DFT results

## monoclinic (P21/c) Hf0.5Zr0.5O2 with uncompensated vacancies on 3.12% of the O sites, clamped to the polar phase's (001) plane at -2% biaxial strain, in its own lowest orientation, one quasi-random Hf16Zr16O62 cell
HSE06 on r2SCAN+rVV10 geometries results
remark: not checked against measurements
energy relative to the polar o-phase (Pca2_1) film: -43.2 meV per formula unit

## bare Si(111), with adatoms and rest atoms (2×2), surface Si atom (bonded to 3 Si, and to Si of the adsorbate; 1.0 Å below the adsorbate-free surface's top heavy atom) beside reacted SiMe3Cl (split into C3H9Si (on Si) and Cl (on Si)), coverage 0.65 per nm²
PBEsol ΔSCF on r2SCAN+rVV10 geometries results
remark: its lab check passed, but had no case like this; the real surface's full reconstruction is left out; other products may be lower
Si 2p3/2 binding energy (referenced to the vacuum level of the adsorbate-free surface, calibrated to one measured line): 104.08 eV
EB(Si 2p3/2) − EB(substrate Si 2p3/2): -0.15 eV

## MgO [Fm-3m], N on O's site next to Ti on Mg's site, charge 0, spin 1/2, about C4v symmetry, nucleus: O with 5 Mg at 2.09 to 2.14 Å and 1 Ti at 2.13 Å, 2.13 Å from the atom with the most spin, mean of 4 alike
PBEsol on HSE06 geometries results
Fermi contact hyperfine coupling a_iso of ¹⁷O: 2.32 MHz
axial component of the ¹⁷O hyperfine tensor, (A∥ − A_iso)/2: -4.08 MHz
¹⁷O quadrupole coupling constant: -0.66 MHz
spin-up minus spin-down electron count in the atom's Voronoi cell: 0.033 electrons

## reaction Ni(CH2CHCH2)(Cp)* → Ni(CH2CHCH2)* + (Cp)* on Al/Ni-terminated NiAl(110) precovered with 12.8 Al per nm², surface cell area 0.94 nm²
r2SCAN+rVV10//rev-vdW-DF2 results
remark: the same calculation in rev-vdW-DF2 missed its lab check on clean surfaces' barriers; the surface itself rearranges; the barrier may be far too high, as the path may not begin at the reactant's lowest pose; the saddle has no imaginary mode on a rigid slab; DFT didn't follow the whole path
Ea from the adsorbed reactant: 1.15 eV
activation barrier for the back reaction starting from separately adsorbed products: 2.27 eV

## PtF6 adsorbed on Si-terminated PtSi(011) (axes b < a < c) precovered with 3.8 CH3 per nm², 1.58 nm² cell
rev-vdW-DF2 results
remark: an adsorbed state may be short-lived; it may split as it lands
net charge of the adsorbed species by Bader analysis: -1.95 e
change in surface work function after adsorption: 1.49 eV
highest harmonic wavenumber of the adsorbate: 601 cm-1

## Ge(110):Cl, neutral N atom on Ge's site, 1.36 nm² surface cell
RPBE//r2SCAN+rVV10 results
remark: r2SCAN+rVV10 missed its lab check; includes the strain of a crowded layer
ΔE_seg from layer 6 to layer 2, negative when the atom prefers layer 2: -0.64 eV
segregation energy, 6th atomic layer → 3rd atomic layer (negative = favourable): -0.20 eV
E_seg(6→4), negative = favourable: -0.10 eV
surface segregation energy from the sixth layer, with the Cl at the top-layer site going to ½ Cl2 gas (negative if favored): -1.43 eV

## conversion of adsorbed CH3CH2I to adsorbed CH2CH2I plus adsorbed hydrogen on Ru(0001) covered beforehand by 1.3 DMBD per nm², 1.59 nm² cell, dmbd: 2,3-dimethylbutadiene
rev-vdW-DF2 results
remark: this method missed its lab check on clean surfaces' barriers; a reactant or product has no intact minimum; the clean surface's cell may differ in width; the clean surface's value is doubtful; further bonds break past the saddle
change in apparent activation energy relative to the clean surface, both measured from the gas phase: 0.18 eV

## (0001)-oriented β-Si3N4 with 6.0 NH2 and 6.0 NH surface species per nm², band of the N-H stretch of weakly hydrogen-bonded NH2 bonded to Hf and Si (the lower in wavenumber of 2 such; one mode per cell) at the reacting site after the step N-H* + HfI4 → N-HfI3* + HI, cell area 1.5 nm²
DFT-PBEsol results
remark: the product may have lower forms
mean length of the bonds involved in the stretch: 1.041 angstrom

## the gas-phase reaction Hf(CH3O)(MeCp)2(CH3) + SiH3OSiOSiH3 → Hf(Si(CH3)(OSiH3)2)(CH3O)(MeCp)2, second reactant: a molecular model of a twofold Si, which is a silylene; surface modeled: silica
ωB97X-D3(BJ) results
d(Hf-C) for the reacting bond of reactant 1: 2.27 angstrom
Mayer bond index for the Hf-C bond that reacts in the first reactant: 1.07
Hirshfeld charge of Hf in the first reactant: 0.56 e

## polar orthorhombic (Pca21) HfO2 with N on 3.12% of the anion sites and compensating vacancies on 1.56% of the O sites, epitaxially constrained to the polar phase's 0% biaxially strained (001) plane, in its own most stable orientation, Hf32O61N2 cell
r2SCAN+rVV10 results
remark: not checked against measurements
smallest of the three pseudocubic lattice parameters: 5.020 angstrom
middle pseudocubic lattice parameter: 5.063 angstrom
longest pseudocubic lattice parameter: 5.227 angstrom

## a-GaZnO (Ga:Zn = 5:1), Ga atom (bonded to 4 O; 2.82 Å from the defect) at interstitial H (charge -1; as H on metal; nearest metals Ga at 1.5 Å, Ga at 2.7 Å, Ga at 2.8 Å, Ga at 3.2 Å and Zn at 3.4 Å)
DFT-r2SCAN results
remark: such values missed their lab check; a learned potential made the glass; usually not the lowest form at this charge
C_Q(⁷¹Ga): -8.0 MHz
electric field gradient asymmetry parameter: 0.58

## threefold-coordinated Si with back bonds to one Ge, one O and one Si near the interface of HfO2/SiO2 on Si-strained Si0.5Ge0.5(001), 0.7 Å into the Si0.5Ge0.5 from interface 1, the upper (001) face of Si0.5Ge0.5 against SiO2, total charge 0, reaction: Si• + H2 → Si-H + H
r2SCAN+rVV10 results
remark: one path at one site in one model; the same calculation in HSE06 missed its lab check
reaction energy referenced to isolated reactants, with the products fully separated: 1.09 eV

## monoclinic hafnia, Te substituting for O, charge -1, spin 1/2, on the O site with 3 Hf at a mean 2.08 Å, about C1 symmetry, nucleus: Te with 4 Hf at 2.58 to 2.91 Å and 4 O at 2.68 to 2.95 Å, part of the defect, 2.58 Å from the atom with the most spin
DD-PBE0 on HSE06 geometries results
spin-up minus spin-down electron count in the atom's Voronoi cell: 0.011 electrons

## S_O near the a-HfO2/monolayer MoS2 interface, distance to interface 2 = 0.9 Å, in a-HfO2, Hf coordination number 3
HSE06+D3(BJ) results
remark: one site in one model; a metastable level; a nearby site is lower; a lower state of another sort isn't counted; includes a wider rearrangement of the stack; this method missed its lab check
(+2/+1) charge transition level above the VBM of monolayer MoS2: 2.12 eV
E_CBM(monolayer MoS2) − ε(+2/+1): 0.00 eV
ε(+2/+1) − E_VBM, a-HfO2: 3.03 eV
CTL (+2/+1) depth below the a-HfO2 CBM: 2.53 eV

## H-covered Si0.5Ge0.5(100) surface (2×1, 1 H on each dimer atom), etch step (*Ge)(*Si)(*SiH)GeF + HF(g) → (*Ge)(*SiH)GeF2 + *SiH (HF breaking the Ge-Si back bond), Ge centre, starting bond lengths Ge–F 1.77 Å, Ge–Si 2.40 Å, Ge–Si 2.46 Å, Ge–Ge 2.44 Å, 2.40 Å bond cleaved, surface area per cell 1.22 nm²
r2SCAN+rVV10 results
remark: not checked against measurements; one random arrangement of the alloy
E_ads of the reactant (negative if bound): -0.57 eV
energy change on forming the product from the separated reactants: -0.15 eV

## amorphous mixed oxide of indium, gallium and zinc in the atomic proportions 1:2:1, O atom (bonded to 3 In at 2.04 to 2.07 Å), defect-free quenched configuration #8
LAK on r2SCAN geometries results
remark: such values missed their lab check; a learned potential made the glass
¹⁷O QCC (C_Q): 3.45 MHz

## a-InZnO (In:Zn = 1:2), Zn atom (bonded to 5 O; 2.09 Å from the defect) at an O vacancy (charge +2; the missing O was bonded to 1 In and 3 Zn; nearest metals Zn at 2.0 Å, Zn at 2.1 Å, Zn at 2.5 Å, In at 2.8 Å and In at 2.9 Å)
HSE06 on r2SCAN geometries results
remark: such values missed their lab check; a learned potential made the glass; includes a lasting rearrangement of the glass
electric quadrupole interaction constant C_Q(⁶⁷Zn): 17.3 MHz

## amorphous Ga-Zn oxide (Ga:Zn = 1:5), O atom (bonded to 1 Ga and 3 Zn at 1.92 to 2.26 Å), defect-free, quenched sample 6
r2SCAN with semicore states results
remark: such values missed their lab check; a learned potential made the glass
¹⁷O QCC (C_Q): 5.68 MHz

## α-Ga2O3 (R-3c) with Sn on 3.12% of the Ga sites (1.3×10²¹ cm⁻³), periodic array of neutral dopants, at the undoped r2SCAN lattice, no spin-orbit coupling
DFT-r2SCAN results
remark: not checked against measurements
EF − EC (undoped host with the same number of electrons in jellium): 1.284 eV

## interstitial H in amorphous In2O3 (in cells of 150 atoms), mean value over samples
DD-PBE0 results
remark: a learned potential made the glass; the activation energy is too high, to judge by measurements on In-Ga-Zn oxides
effective long-range hopping barrier with the deepest site as energy zero, charge +1: 1.35 eV

## calcium- and germanium-codoped wurtzite GaN, with 4.17% and 4.17% of cation sites occupied, respectively, fully relaxed Ga44Ca2Ge2N48 supercell, one special quasi-random structure
DFT (LDA) results
remark: not checked against measurements
thickness coupling coefficient kt²: 1.9 %

## aqueous-phase oxidation of the germanium–silicon bond in GeH(SiH3)2-SiH3 (a model cluster for SiGe) using H2O2 as the oxidant along with HF, multi-step oxidation pathway, 3 extra explicit waters, 1 mol L⁻¹ pre-associated etchant
ωB97M-V/C-PCM//B3LYP-D4 results
remark: this method missed its lab check; no saddle was found, so a constrained structure stands in for it
Gibbs energy of activation for TS1 measured from the separated reactants (Si-O formation and H transfer, 25 °C): 120.5 kJ/mol

## Ti [P63/mmc], Fe on Ti's site at the top of the slip by 1/3[-12-10] on (10-10)
PBEsol on r2SCAN geometries results
remark: not checked against measurements; this method finds another magnetic state
segregation energy at the site closest to the fault plane (negative = bound): -0.062 eV
minimum segregation energy among sites near the fault, negative if attractive: -0.323 eV

## pristine (010) facet of Pnma NiSi (smallest lattice constant b), surface Si atom (bonded to 4 Ni and Si, and to Co of the adsorbate; 0.1 Å above the adsorbate-free surface's top heavy atom; one of 2 alike) beside intact adsorbed CoCp2, 0.89 nm⁻² coverage
r2SCAN on r2SCAN+rVV10 geometries results
remark: the thin slab distorts; the surface is metastable, as it has a lower form; partly dissociated, with a bond stretched by over 18%; a bond of the surface opens
Bader effective charge of silicon in the ground state: 0.40 e
Si Bader charge (core-hole state, incl. hole charge): -0.41 e